With r²SCAN, we obtain for a Zn atom (bonded to 4 O; 4.00 Å from the defect) at interstitial H (charge -1; as H on metal; nearest metals Zn at 1.6 Å, Zn at 2.4 Å, Zn at 2.4 Å, Zn at 2.7 Å and Zn at 3.2 Å) in amorphous In-Zn oxide (In:Zn = 1:3) (remark: such values missed their lab check; a learned potential made the glass; usually not the lowest form at this charge; includes a lasting rearrangement of the glass; the sign means little, as η is near 1) a quadrupole coupling C_Q of ⁶⁷Zn of 11.8 MHz and a field-gradient asymmetry η of 0.91.

Calculations on Ta on the Al site in sapphire (Al2O3) (charge -3, spin 1/2, about C1 symmetry, nucleus: Al with 6 O at 1.72 to 2.02 Å, 3.5 Å from the atom with the most spin) with r2SCAN on HSE06 geometries (remark: this charge is never the stable one) yield a quadrupole coupling eQVzz/h of ²⁷Al of -10.1 MHz and a net spin on the atom (in its Voronoi cell) of 0.002 electrons.

With B3LYP-D4/C-PCM, we obtain for TS2 for aqueous cleavage of the Ge-Ge bond of GeH2(GeH3)-GeH3 (germanium cluster model) by OH⁻ (2 further explicit waters, etchant at 1 mol/L, direct path with no adduct; at this point: H transfer) a Ge-Ge distance (bond to the leaving group) of 4.180 Å and a magnitude of the imaginary frequency of 1319 cm-1.

With r²SCAN, we obtain for a Ga atom (bonded to 5 O at 1.82 to 2.04 Å) in a-GaZnO (Ga:Zn = 5:1) (defect-free, quenched sample 3) (remark: such values missed their lab check; a learned potential made the glass) a quadrupole coupling C_Q of ⁷¹Ga of -15.7 MHz and a field-gradient asymmetry η of 0.54.

Calculations on Al(CH3CH(CH2)CH3)3 adsorbed on Al-terminated θ-CuAl2(001) precovered with 7.1 Cl per nm² (1.83 nm² cell) with optB88-vdW//rev-vdW-DF2 (remark: the same calculation in rev-vdW-DF2 missed its lab check on clean surfaces; the surface itself rearranges; it may split as it lands; an adsorbed state may be short-lived; it binds differently on the clean surface) yield a change in adsorption energy from the clean surface (positive if weaker) of -0.06 eV.

With DD-PBE0 on HSE06 geometries, we obtain for Pt on Hf's site in HfZrO4 in Pc (polar orthorhombic phase, Hf and Zr in alternate (001) planes, charge -1, spin 1/2, about C1 symmetry, nucleus: O with 1 Hf at 2.03 Å and 2 Zr at 2.03 to 2.13 Å, 2.81 Å from the atom with the most spin) an isotropic ¹⁷O hyperfine coupling a of -14.9 MHz, an axial ¹⁷O hyperfine coupling b (A∥ = a + 2b) of -2.85 MHz, a quadrupole coupling eQVzz/h of ¹⁷O of 0.85 MHz and a net spin on the atom (in its Voronoi cell) of 0.023 electrons.

With r2SCAN+rVV10, we obtain for (Mg, Ti) co-doped layered hexagonal GaN with 16.7% Mg and 16.7% Ti on the cation sites, layers held flat (clamped to the wurtzite phase's (0001) plane at -2% biaxial strain, one quasi-random Ga32Mg8Ti8N48 cell) a mean Bader charge of Ga of 1.68 e, a mean Bader charge of Mg of 1.70 e, a mean Bader charge of Ti of 2.04 e and a mean Bader charge of N of -1.74 e.

With r2SCAN+rVV10, we obtain for a surface Pt atom (bonded to 9 Pt, and to Cl of the adsorbate; 1.2 Å below the adsorbate-free surface's top heavy atom) beside reacted SiMe3Cl (split into C3H9Si (on O) and Cl (on Pt)) on Pt(111), with a quarter layer of O in fcc hollows (2×2) (coverage 0.94 per nm²) (remark: other products may be lower) a shortest bond length Pt-Pt of 2.79 Å, a longest bond length Pt-Pt of 2.81 Å and a bond length Pt-Cl (to the adsorbate) of 2.31 Å.

Calculations on a Ga atom (bonded to 4 O; 2.70 Å from the defect) at an O vacancy (charge +2; the missing O was bonded to 1 In and 2 Ga; nearest metals Ga at 1.8 Å, In at 2.4 Å, Ga at 2.7 Å, Ga at 3.2 Å and In at 3.6 Å) in amorphous In-Ga-Zn oxide (In:Ga:Zn = 1:1:2) with LAK on r2SCAN geometries (remark: such values missed their lab check; a learned potential made the glass) yield a quadrupole coupling C_Q of ⁷¹Ga of 20.0 MHz.

With PBEsol, we obtain for interfacial diffusion of Ta along the Ti-terminated Rh(111)–TiN(111) coincidence boundary (matched at 16:13 surface cells, rotated by 13.9°, TiN strained by -0.4% and -0.4%) (remark: the same calculation in r2SCAN missed its lab check; an idealized interface; metastable, as the host can rebuild around the defect) a migration barrier of the pair of substitutional Ta and a vacancy on Rh sites (along [-101]) of 2.01 eV and a migration barrier of the pair of substitutional Ta and a vacancy on Rh sites (along [1-21]) of 2.01 eV.

Calculations on an N atom (bonded to 2 C) of intact adsorbed 1,2,4-triazole on clean Co(0001) surface (coverage 1.19 per nm²) with r2SCAN+rVV10 yield a shortest bond length N-C of 1.32 Å, a longest bond length N-C of 1.35 Å and a height above the adsorbate-free surface's top heavy atom of 4.4 Å.

Calculations on gaseous In(OH)3 (name: trihydroxoindium) with G0W0@ωB97X-D3(BJ)//ωB97X-D3(BJ) yield a binding energy of occupied level 1 (counted from the highest, with levels of like energy grouped) of 11.5 eV.

Calculations on an N atom (bonded to 2 C and Hf, and to Hf of the surface) of intact adsorbed Hf(NEtMe)4 on fluorinated (-111) facet of m-HfO2 (θ_F = 18.3 nm⁻²) (coverage 0.76 per nm²) with PBEsol ΔSCF on r2SCAN+rVV10 geometries (remark: not checked against measurements; the surface is metastable, as it has a lower form; a bond of the surface opens) yield a core-level N 1s binding-energy shift (relative to N bonded to 2 C and Hf in gaseous Hf(NEtMe)4) of 2.19 eV.

With PBEsol on rescaled r2SCAN geometries, we obtain for S at a vacancy trap on the Ti sublattice of hexagonal Ti5Si3 in P63/mcm, hexagonal (the lowest of the inequivalent Ti sites, S next to 5 Ti) (remark: not checked against measurements; includes the vacancy's move to another kind of site; a site further from the vacancy may bind it more) a binding energy of interstitial S to the vacancy (positive if they attract, without zero-point energy) of -0.55 eV and a binding energy of interstitial S to the vacancy (positive if they attract, with zero-point energy from r2SCAN) of -0.55 eV.

Calculations on the ligand transfer F* + SOCl2 → Cl* + SOFCl, which hands Cl to a top Zn atom (originally bonded to 5 F) on ZnF2(110) (1.65 nm² cell) with rev-vdW-DF2//r2SCAN+rVV10 (remark: not checked against measurements) yield an energy of the most strongly bound state found (relative to the separated reactants) of -1.08 eV and a reaction energy (from the most strongly bound state found to the separated products) of 0.82 eV.

With G0W0@r2SCAN + r2SCAN relaxation energies, we obtain for Te on the C site in monoclinic B4C in Cm, monoclinic (on the 2a site with 6 B neighbours at a mean 1.74 Å) (remark: the host's gap may be too narrow; not converged with the cell's size; not checked against measurements) a transition level above valence band (0/-2) of 2.87 eV.

With r²SCAN, we obtain for an In atom (with a share of the trapped electrons; neighbours O at 2.20, 2.29, 2.30, 2.37 and 2.38 Å; nearest metal Ga at 2.80 Å; 2.0 Å from the defect) at an O vacancy with one H 3.3 Å away (charge -1; as H on metal; the missing O was bonded to 2 Ga and 1 Zn; the metals nearest to the vacant site are Ga at 1.6 Å, In at 2.0 Å, Ga at 2.2 Å, Zn at 3.3 Å and In at 3.7 Å) in amorphous oxide with a metal composition of In:Ga:Zn = 10:1:1 (remark: not checked against measurements; a learned potential made the glass; it may ionize in a larger cell; metals trap two of the electrons, and in HSE06 such forms are almost never as stable as charge +1; includes a lasting rearrangement of the glass; without the cell's charged background, about 0.2 eV higher per unit of positive charge; with the core hole its sign may differ) an initial-state In 1s binding-energy shift (relative to its element's mean in the defect-free film) of 0.41 eV and an initial-state In 1s binding-energy shift (relative to the same atom without the defect) of 0.26 eV.

Calculations on an O atom (bonded to 2 Ga and 1 Zn at 1.79 to 1.98 Å) in amorphous Ga-Zn oxide (Ga:Zn = 2:1) (defect-free, quenched sample 7) with r²SCAN (remark: such values missed their lab check; a learned potential made the glass) yield a quadrupole coupling C_Q of ¹⁷O of 5.77 MHz and a field-gradient asymmetry η of 0.88.

Calculations on Ge diffusion along the Σ5(310)[001] symmetric tilt GB in bcc Mo with RPBE (remark: the same calculation in r2SCAN missed its lab check) yield a migration barrier of the Ge interstitial or interstitialcy (along [001]) of 1.13 eV and a migration barrier of the Ge interstitial or interstitialcy (along [1-30]) of 1.13 eV.

With r2SCAN+rVV10, we obtain for single Sr atom on freestanding 1H-WS2 monolayer with two adjacent S vacancies in the top S layer (where it lands from below) (remark: this method missed its lab check) a height above the sheet's mid-plane of -2.74 Å.

With r2SCAN on HSE06 geometries, we obtain for Cr on In's site in bixbyite In2O3 in Ia-3 (charge +2, spin 1/2, on the In site with 6 O at a mean 2.19 Å, about C2 symmetry, nucleus: In with 6 O at 2.09 to 2.37 Å, 3.86 Å from the atom with the most spin, mean of 2 alike) (remark: the isotropic part lacks core polarization) an isotropic ¹¹⁵In hyperfine coupling a of 31.3 MHz and an axial ¹¹⁵In hyperfine coupling b (A∥ = a + 2b) of 0.68 MHz.

With rev-vdW-DF2, we obtain for antisite Sc (Si site, 0.4 Å deep) in Sc-terminated ScSi(010) (axes c < a < b) (remark: this method missed its lab check on pure metals; run without spin, though it may be magnetic; reference state: run without spin, though it may be magnetic) a segregation energy (from the like site 5.4 Å deep, negative if this site is favored) of -0.62 eV.

Calculations on Sr single atom + V_Te(top) in free-standing 1H-MoTe2 monolayer (where it lands from below) with r2SCAN+rVV10 (remark: this method missed its lab check) yield a height above the sheet's mid-plane of -3.94 Å.

Calculations on diffusion of Pt through the fcc Ir lattice with RPBE (remark: the same calculation in r2SCAN missed its lab check) yield a migration barrier of the pair of substitutional Pt and a vacancy on Ir sites of 2.49 eV.

Calculations on P on C's site next to a vacancy of Si in 4H-SiC in P63mc (4H polytype, charge -3, C3v symmetry, atom: the defect's P, with 3 Si as neighbours) with RPBE at r2SCAN's lattice yield a single-atom (Einstein) wavenumber (stiffest axis, with all other atoms held) of 390 cm-1.

With rev-vdW-DF2//r2SCAN+rVV10, we obtain for Si(100)(2×1)-Br (one Br atop each dimer atom) with 3.4 F per nm² substituted for Br (1.18 nm² cell) (remark: r2SCAN+rVV10 missed its lab check on level shifts) a shift of the vacuum level from the unmodified surface (against the potential deep in the slab) of 0.31 eV.

Calculations on Cu on the Y site in cubic Y2O3 in Ia-3, cubic (on the Y site with 6 O neighbours at a mean 2.28 Å, net spin 1 μB at charge -1 and 0 μB at charge -2) with HISS (remark: it has rearranged away from the named sites; such values missed their lab check) yield a relaxation energy (charge -1, from the geometry of charge -2) of 1.68 eV, a Huang Rhys factor (charge -1, from the geometry of charge -2) of 54, an effective phonon energy (charge -1, along the -1/-2 configuration coordinate) of 28 meV, a relaxation energy (charge -2, from the geometry of charge -1) of 1.70 eV, a Huang Rhys factor (charge -2, from the geometry of charge -1) of 63 and an effective phonon energy (charge -2, along the -1/-2 configuration coordinate) of 24 meV.

With HSE06 ΔSCF on r2SCAN geometries, we obtain for an In atom (neighbours O at 2.05, 2.11, 2.12, 2.16 and 2.19 Å; nearest metal Zn at 2.91 Å) in amorphous oxide with a metal composition of In:Ga:Zn = 1:4:1 (defect-free, quenched sample 8) (remark: not checked against measurements; a learned potential made the glass) a core-level In 3d binding-energy shift (relative to its element's mean in the defect-free film) of -0.37 eV.

Calculations on the aqueous cleavage of the Si-H bond of Si(SiH3)(OH)2-H (a cluster model of silicon) by HF2⁻ with NH4⁺ (3 further explicit waters, etchant at 1 mol/L, its parts already together, associative path) with ωB97M-V/SMD//B3LYP-D4 (remark: this method missed its lab check; the change with temperature is unreliable) yield a Gibbs energy barrier at 80 °C (largest rise from the reactants or any minimum reached first) of 76.6 kJ/mol and a log10 of the Eyring rate per bond in s⁻¹ (80 °C, 1 mol/L of preassociated etchant) of 1.5.

With r2SCAN molecular dynamics, we obtain for one impact of a neutral 25 eV He atom on reconstructed, unterminated β-Si3N4(0001) slab (incident along the normal, on a line that passes 1.78 Å from N 0.8 Å below the top and 0.46 Å from Si 1.9 Å below the top, slab at 0 K, depths below the host's highest atom, negative above it) (remark: the pseudopotentials make the closest collision's repulsion too low; one trajectory, not a mean) a kinetic energy of the projectile (at 0.4 fs) of 24.97 eV, a kinetic energy of the projectile (at 2.2 fs) of 24.81 eV, a kinetic energy of the projectile (at 4.1 fs) of 24.09 eV, a kinetic energy of the projectile (at 6 fs) of 21.91 eV, a kinetic energy of the projectile (at 8.4 fs) of 9.45 eV and a kinetic energy of the projectile (at 8.9 fs) of 7.62 eV.

With rev-vdW-DF2, we obtain for a 3-atom Re cluster on bare rutile TiO2(110) (unreacted with the surface) (remark: the same calculation in r2SCAN+rVV10 missed its lab check; depends on the slab's thickness; the flat form isn't level) an energy of the heaped or upright form less the flat-lying form of -0.47 eV.

Calculations on a Ga atom (with a share of the trapped electrons; neighbours O at 1.87, 1.91 and 1.91 Å; nearest metal In at 2.63 Å; 4.28 Å from the defect) at interstitial H (charge -1; as a hydroxyl; nearest metals Ga at 2.4 Å, In at 2.6 Å, Ga at 2.6 Å, Ga at 2.9 Å and In at 3.2 Å) in a-InGaO (In:Ga = 1:5) with r2SCAN ΔSCF (remark: not checked against measurements; a learned potential made the glass; metals trap two of the electrons, and in HSE06 such forms are almost never as stable as charge +1; includes a lasting rearrangement of the glass; without the cell's charged background, about 0.2 eV higher per unit of positive charge) yield a core-level Ga 2p binding-energy shift (relative to its element's mean in the defect-free film) of -0.54 eV.